Calculated properties

Task: estimate the ωB97M-V//ωB97X-D3(BJ) (ωB97X-V for some structures) result for the gas-phase reaction MoO2Br2 + Si(OH)3(Si(OH)3) → MoO2(Si(OH)3)Br + SiBr(OH)3 (second reactant: a molecular model of an oxygen vacancy, which is an Si-Si bond; surface modeled: silica) (remark: not checked against measurements; another of the model's groups binds in the highest saddle, which may lie too low; a far lower saddle may exist).
Answer: activation enthalpy at 298 K (from separated reactants, singlet path) 78.8 kJ/mol

Q: What does r2SCAN meta-GGA give for Cu substituting for Ge at an undissociated screw dislocation in Ge (No. 227) (Burgers vector 1/2⟨110⟩, line along ⟨110⟩, core structure: glide set, reconstructed with a double period, one defect per 16.1 Å of line) (remark: this method missed its lab check in Si)?
A: The binding energy to the dislocation (positive if they attract, Fermi level 0.05 eV above the valence band) is 1.00 eV and the binding energy to the dislocation (positive if they attract, Fermi level 0.15 eV above the valence band) is 0.99 eV.

Task: estimate the HSE06-D3(BJ)//r2SCAN+rVV10 with a ωB97M-V cluster correction result for the etch step (*N)2SiF2 + HCl(g) + NH3(g) → (*N)SiClF2 + *NH + NH3(g) (HCl breaking the Si-N back bond, with NH3 as the proton's relay; once the site has reacted with 1 HF; the site also has a dative bond to *NH2) on β-Si3N4(0001) (NH2: 6.0 nm⁻², NH: 6.0 nm⁻²) (cell area 1.50 nm²) (remark: not checked against measurements; other bonds change too).
Answer: reaction energy (from the separated reactants to the separated products) -0.48 eV and reaction energy (from the separated reactants to the adsorbed products, before desorption) -0.47 eV

Task: estimate the r2SCAN-D4/SMD//B3LYP-D4 with no outer waters result for the aqueous conversion of [Fe(C2H5O7P2)(H2O)4]⁻ (octahedral, quintet, ligand bound by 2 phosphoryl O, protonated at alcohol O and phosphoryl O) to [Fe(C2H5O7P2)(H2O)3]⁻ (trigonal bipyramidal, quintet, ligand bound by 2 phosphoryl O, protonated at alcohol O and phosphoryl O) (balanced by liquid water; ligand, in any protonation state: 1-hydroxyethane-1,1-diphosphonate) (remark: not checked against measurements).
Answer: standard Gibbs energy change at 25 °C 19.6 kJ/mol